Simulation summary

Calculations on cubic europium difluoride (temperature: 300, mass of: F, mass: 79.9) with Boltzmann equation in r2SCAN, with F's mass set to 79.9 (remark: without scattering by electrons or spins) yield a r2SCAN Boltzmann-transport lattice thermal conductivity κ_lat at 300 K, averaged over x, y and z, with the mass of one element artificially changed of 4.70 W/m·K, a lattice thermal conductivity along the most conductive direction at 300 K (BTE, r2SCAN, atomic mass of one element changed) of 4.70 W/m·K, a lattice thermal conductivity along the least conductive direction at 300 K (BTE, r2SCAN, one element's atomic mass modified) of 4.70 W/m·K, a lattice thermal conductivity anisotropy κ_max/κ_min at 300 K with one element's mass changed (BTE, r2SCAN) of 1.00, a direction-averaged κL at 300 K without isotope scattering (r2SCAN phonon BTE, modified atomic mass for one element) of 4.71 W/m·K and a κph,a (300 K, r2SCAN BTE, modified mass for one atomic species) of 4.70 W/m·K.
With Boltzmann equation in r2SCAN+rVV10, with P's mass set to 74.9, we obtain for chalcopyrite BeSnP2 (temperature: 300, grain: 20, mass of: P, mass: 74.9) a r2SCAN Boltzmann-transport lattice thermal conductivity κ_lat at 300 K, averaged over x, y and z, with the mass of one element artificially changed of 31.64 W/m·K, a lattice thermal conductivity along the most conductive direction at 300 K (BTE, r2SCAN, atomic mass of one element changed) of 32.01 W/m·K, a lattice thermal conductivity along the least conductive direction at 300 K (BTE, r2SCAN, one element's atomic mass modified) of 30.90 W/m·K, a lattice thermal conductivity anisotropy κ_max/κ_min at 300 K with one element's mass changed (BTE, r2SCAN) of 1.04, a direction-averaged κL at 300 K without isotope scattering (r2SCAN phonon BTE, modified atomic mass for one element) of 34.01 W/m·K and a mean fractional linewidth ⟨Γ/ω⟩ at T = 300 K from the phonon BTE (r2SCAN, one element assigned a different mass) of 0.24 %.
With Boltzmann equation in r2SCAN, with Ga's mass set to 114.8, we obtain for orthorhombic Mg2GaAsN4 (Pmn2_1, no. 31) (temperature: 300, mass of: Ga, mass: 114.8) a r2SCAN Boltzmann-transport lattice thermal conductivity κ_lat at 300 K, averaged over x, y and z, with the mass of one element artificially changed of 49.05 W/m·K, a lattice thermal conductivity along the most conductive direction at 300 K (BTE, r2SCAN, atomic mass of one element changed) of 54.66 W/m·K, a lattice thermal conductivity along the least conductive direction at 300 K (BTE, r2SCAN, one element's atomic mass modified) of 38.03 W/m·K, a lattice thermal conductivity anisotropy κ_max/κ_min at 300 K with one element's mass changed (BTE, r2SCAN) of 1.44, a direction-averaged κL at 300 K without isotope scattering (r2SCAN phonon BTE, modified atomic mass for one element) of 51.29 W/m·K and a mean fractional linewidth ⟨Γ/ω⟩ at T = 300 K from the phonon BTE (r2SCAN, one element assigned a different mass) of 0.53 %.
Calculations on monoclinic AgPtO2 (P2/m, no. 10) (temperature: 300, mass of: Ag, mass: 27.0) with Boltzmann equation in r2SCAN, with Ag's mass set to 27 yield a r2SCAN Boltzmann-transport lattice thermal conductivity κ_lat at 300 K, averaged over x, y and z, with the mass of one element artificially changed of 9.33 W/m·K, a lattice thermal conductivity along the most conductive direction at 300 K (BTE, r2SCAN, atomic mass of one element changed) of 14.42 W/m·K, a lattice thermal conductivity along the least conductive direction at 300 K (BTE, r2SCAN, one element's atomic mass modified) of 3.42 W/m·K, a lattice thermal conductivity anisotropy κ_max/κ_min at 300 K with one element's mass changed (BTE, r2SCAN) of 4.21, a direction-averaged κL at 300 K without isotope scattering (r2SCAN phonon BTE, modified atomic mass for one element) of 9.38 W/m·K and a mean fractional linewidth ⟨Γ/ω⟩ at T = 300 K from the phonon BTE (r2SCAN, one element assigned a different mass) of 3.25 %.
With Boltzmann equation in r2SCAN, with Hg's mass set to 65.4, we obtain for MgHgS2 (P-4m2) (temperature: 300, mass of: Hg, mass: 65.4) a r2SCAN Boltzmann-transport lattice thermal conductivity κ_lat at 300 K, averaged over x, y and z, with the mass of one element artificially changed of 3.19 W/m·K, a lattice thermal conductivity along the most conductive direction at 300 K (BTE, r2SCAN, atomic mass of one element changed) of 3.63 W/m·K, a lattice thermal conductivity along the least conductive direction at 300 K (BTE, r2SCAN, one element's atomic mass modified) of 2.31 W/m·K, a lattice thermal conductivity anisotropy κ_max/κ_min at 300 K with one element's mass changed (BTE, r2SCAN) of 1.57, a direction-averaged κL at 300 K without isotope scattering (r2SCAN phonon BTE, modified atomic mass for one element) of 3.23 W/m·K and a mean fractional linewidth ⟨Γ/ω⟩ at T = 300 K from the phonon BTE (r2SCAN, one element assigned a different mass) of 5.30 %.
Calculations on tetragonal AgGa5Te8 (P-42m, no. 111) (temperature: 300, mass of: Ag, mass: 63.5) with Boltzmann equation in r2SCAN+rVV10, with Ag's mass set to 63.5 yield a r2SCAN Boltzmann-transport lattice thermal conductivity κ_lat at 300 K, averaged over x, y and z, with the mass of one element artificially changed of 3.25 W/m·K, a lattice thermal conductivity along the most conductive direction at 300 K (BTE, r2SCAN, atomic mass of one element changed) of 4.07 W/m·K, a lattice thermal conductivity along the least conductive direction at 300 K (BTE, r2SCAN, one element's atomic mass modified) of 1.59 W/m·K, a lattice thermal conductivity anisotropy κ_max/κ_min at 300 K with one element's mass changed (BTE, r2SCAN) of 2.57, a direction-averaged κL at 300 K without isotope scattering (r2SCAN phonon BTE, modified atomic mass for one element) of 3.29 W/m·K and a mean fractional linewidth ⟨Γ/ω⟩ at T = 300 K from the phonon BTE (r2SCAN, one element assigned a different mass) of 1.41 %.
Calculations on tetragonal ordered CuIn0.5Al0.5S2 (I-42m, no. 121) (temperature: 300, mass of: Al, mass: 69.7) with Boltzmann equation in r2SCAN, with Al's mass set to 69.7 yield a r2SCAN Boltzmann-transport lattice thermal conductivity κ_lat at 300 K, averaged over x, y and z, with the mass of one element artificially changed of 7.84 W/m·K, a lattice thermal conductivity along the most conductive direction at 300 K (BTE, r2SCAN, atomic mass of one element changed) of 8.36 W/m·K, a lattice thermal conductivity along the least conductive direction at 300 K (BTE, r2SCAN, one element's atomic mass modified) of 6.81 W/m·K, a lattice thermal conductivity anisotropy κ_max/κ_min at 300 K with one element's mass changed (BTE, r2SCAN) of 1.23, a direction-averaged κL at 300 K without isotope scattering (r2SCAN phonon BTE, modified atomic mass for one element) of 7.88 W/m·K and a mean fractional linewidth ⟨Γ/ω⟩ at T = 300 K from the phonon BTE (r2SCAN, one element assigned a different mass) of 2.30 %.
Calculations on painite (CaAl9ZrO15(BO3)) (temperature: 300, mass of: Al, mass: 69.7) with Boltzmann equation in r2SCAN, with Al's mass set to 69.7 yield a r2SCAN Boltzmann-transport lattice thermal conductivity κ_lat at 300 K, averaged over x, y and z, with the mass of one element artificially changed of 5.66 W/m·K, a lattice thermal conductivity along the most conductive direction at 300 K (BTE, r2SCAN, atomic mass of one element changed) of 7.25 W/m·K, a lattice thermal conductivity along the least conductive direction at 300 K (BTE, r2SCAN, one element's atomic mass modified) of 4.86 W/m·K, a lattice thermal conductivity anisotropy κ_max/κ_min at 300 K with one element's mass changed (BTE, r2SCAN) of 1.49, a direction-averaged κL at 300 K without isotope scattering (r2SCAN phonon BTE, modified atomic mass for one element) of 5.73 W/m·K and a mean fractional linewidth ⟨Γ/ω⟩ at T = 300 K from the phonon BTE (r2SCAN, one element assigned a different mass) of 1.61 %.
With Boltzmann equation in r2SCAN, with Si's mass set to 72.6, we obtain for monoclinic Cu2ZnSiSe3S (Cm, no. 8) (temperature: 300, mass of: Si, mass: 72.6) a r2SCAN Boltzmann-transport lattice thermal conductivity κ_lat at 300 K, averaged over x, y and z, with the mass of one element artificially changed of 5.67 W/m·K, a lattice thermal conductivity along the most conductive direction at 300 K (BTE, r2SCAN, atomic mass of one element changed) of 5.78 W/m·K, a lattice thermal conductivity along the least conductive direction at 300 K (BTE, r2SCAN, one element's atomic mass modified) of 5.58 W/m·K, a lattice thermal conductivity anisotropy κ_max/κ_min at 300 K with one element's mass changed (BTE, r2SCAN) of 1.04, a direction-averaged κL at 300 K without isotope scattering (r2SCAN phonon BTE, modified atomic mass for one element) of 5.72 W/m·K and a mean fractional linewidth ⟨Γ/ω⟩ at T = 300 K from the phonon BTE (r2SCAN, one element assigned a different mass) of 2.45 %.
With Boltzmann equation in r2SCAN+rVV10, with In's mass set to 69.7, we obtain for InAl4Sb5 (Imm2) (temperature: 300, mass of: In, mass: 69.7) a r2SCAN Boltzmann-transport lattice thermal conductivity κ_lat at 300 K, averaged over x, y and z, with the mass of one element artificially changed of 26.68 W/m·K, a lattice thermal conductivity along the most conductive direction at 300 K (BTE, r2SCAN, atomic mass of one element changed) of 31.03 W/m·K, a lattice thermal conductivity along the least conductive direction at 300 K (BTE, r2SCAN, one element's atomic mass modified) of 22.90 W/m·K, a lattice thermal conductivity anisotropy κ_max/κ_min at 300 K with one element's mass changed (BTE, r2SCAN) of 1.35, a direction-averaged κL at 300 K without isotope scattering (r2SCAN phonon BTE, modified atomic mass for one element) of 27.06 W/m·K and a mean fractional linewidth ⟨Γ/ω⟩ at T = 300 K from the phonon BTE (r2SCAN, one element assigned a different mass) of 0.34 %.
With Boltzmann equation in r2SCAN+rVV10, with Mg's mass set to 112.4, we obtain for tetragonal ordered Mg0.2Cd0.8Se (I-4, no. 82) (temperature: 300, grain: 20, mass of: Mg, mass: 112.4) a r2SCAN Boltzmann-transport lattice thermal conductivity κ_lat at 300 K, averaged over x, y and z, with the mass of one element artificially changed of 5.86 W/m·K, a lattice thermal conductivity along the most conductive direction at 300 K (BTE, r2SCAN, atomic mass of one element changed) of 6.21 W/m·K, a lattice thermal conductivity along the least conductive direction at 300 K (BTE, r2SCAN, one element's atomic mass modified) of 5.15 W/m·K, a lattice thermal conductivity anisotropy κ_max/κ_min at 300 K with one element's mass changed (BTE, r2SCAN) of 1.21, a direction-averaged κL at 300 K without isotope scattering (r2SCAN phonon BTE, modified atomic mass for one element) of 5.95 W/m·K and a mean fractional linewidth ⟨Γ/ω⟩ at T = 300 K from the phonon BTE (r2SCAN, one element assigned a different mass) of 2.34 %.
Calculations on Ba2Cu2ThS5 (C2/m) (temperature: 300, mass of: Cu, mass: 250.0) with Boltzmann equation in r2SCAN+rVV10, with Cu's mass set to 250 yield a r2SCAN Boltzmann-transport lattice thermal conductivity κ_lat at 300 K, averaged over x, y and z, with the mass of one element artificially changed of 1.35 W/m·K, a lattice thermal conductivity along the most conductive direction at 300 K (BTE, r2SCAN, atomic mass of one element changed) of 1.76 W/m·K, a lattice thermal conductivity along the least conductive direction at 300 K (BTE, r2SCAN, one element's atomic mass modified) of 1.02 W/m·K, a lattice thermal conductivity anisotropy κ_max/κ_min at 300 K with one element's mass changed (BTE, r2SCAN) of 1.72, a direction-averaged κL at 300 K without isotope scattering (r2SCAN phonon BTE, modified atomic mass for one element) of 1.36 W/m·K and a mean fractional linewidth ⟨Γ/ω⟩ at T = 300 K from the phonon BTE (r2SCAN, one element assigned a different mass) of 4.16 %.
Calculations on tetragonal La2ReO5 (I4/m, no. 87) (temperature: 300, mass of: La, mass: 300.0) with Boltzmann equation in r2SCAN, with La's mass set to 300 yield a r2SCAN Boltzmann-transport lattice thermal conductivity κ_lat at 300 K, averaged over x, y and z, with the mass of one element artificially changed of 5.88 W/m·K, a lattice thermal conductivity along the most conductive direction at 300 K (BTE, r2SCAN, atomic mass of one element changed) of 5.95 W/m·K, a lattice thermal conductivity along the least conductive direction at 300 K (BTE, r2SCAN, one element's atomic mass modified) of 5.74 W/m·K, a lattice thermal conductivity anisotropy κ_max/κ_min at 300 K with one element's mass changed (BTE, r2SCAN) of 1.04, a direction-averaged κL at 300 K without isotope scattering (r2SCAN phonon BTE, modified atomic mass for one element) of 5.88 W/m·K and a mean fractional linewidth ⟨Γ/ω⟩ at T = 300 K from the phonon BTE (r2SCAN, one element assigned a different mass) of 2.43 %.
Calculations on Zn2VN3 (Cmc21) (temperature: 300, mass of: Zn, mass: 24.3) with Boltzmann equation in r2SCAN, with Zn's mass set to 24.3 yield a r2SCAN Boltzmann-transport lattice thermal conductivity κ_lat at 300 K, averaged over x, y and z, with the mass of one element artificially changed of 47.09 W/m·K, a lattice thermal conductivity along the most conductive direction at 300 K (BTE, r2SCAN, atomic mass of one element changed) of 47.92 W/m·K, a lattice thermal conductivity along the least conductive direction at 300 K (BTE, r2SCAN, one element's atomic mass modified) of 45.67 W/m·K, a lattice thermal conductivity anisotropy κ_max/κ_min at 300 K with one element's mass changed (BTE, r2SCAN) of 1.05, a direction-averaged κL at 300 K without isotope scattering (r2SCAN phonon BTE, modified atomic mass for one element) of 47.86 W/m·K and a mean fractional linewidth ⟨Γ/ω⟩ at T = 300 K from the phonon BTE (r2SCAN, one element assigned a different mass) of 0.91 %.
With Boltzmann equation in r2SCAN, with Mg's mass set to 65.4, we obtain for MgP2O6 (C2/c) (temperature: 300, mass of: Mg, mass: 65.4) a r2SCAN Boltzmann-transport lattice thermal conductivity κ_lat at 300 K, averaged over x, y and z, with the mass of one element artificially changed of 6.80 W/m·K, a lattice thermal conductivity along the most conductive direction at 300 K (BTE, r2SCAN, atomic mass of one element changed) of 11.42 W/m·K, a lattice thermal conductivity along the least conductive direction at 300 K (BTE, r2SCAN, one element's atomic mass modified) of 4.17 W/m·K, a lattice thermal conductivity anisotropy κ_max/κ_min at 300 K with one element's mass changed (BTE, r2SCAN) of 2.74, a direction-averaged κL at 300 K without isotope scattering (r2SCAN phonon BTE, modified atomic mass for one element) of 6.86 W/m·K and a mean fractional linewidth ⟨Γ/ω⟩ at T = 300 K from the phonon BTE (r2SCAN, one element assigned a different mass) of 1.47 %.
Calculations on trigonal NdHfSbO6 (P312, no. 149) (temperature: 300, grain: 20, mass of: Hf, mass: 122.0) with Boltzmann equation in r2SCAN, with Hf's mass set to 122 yield a r2SCAN Boltzmann-transport lattice thermal conductivity κ_lat at 300 K, averaged over x, y and z, with the mass of one element artificially changed of 7.30 W/m·K, a lattice thermal conductivity along the most conductive direction at 300 K (BTE, r2SCAN, atomic mass of one element changed) of 7.99 W/m·K, a lattice thermal conductivity along the least conductive direction at 300 K (BTE, r2SCAN, one element's atomic mass modified) of 5.91 W/m·K, a lattice thermal conductivity anisotropy κ_max/κ_min at 300 K with one element's mass changed (BTE, r2SCAN) of 1.35, a direction-averaged κL at 300 K without isotope scattering (r2SCAN phonon BTE, modified atomic mass for one element) of 7.36 W/m·K and a mean fractional linewidth ⟨Γ/ω⟩ at T = 300 K from the phonon BTE (r2SCAN, one element assigned a different mass) of 1.25 %.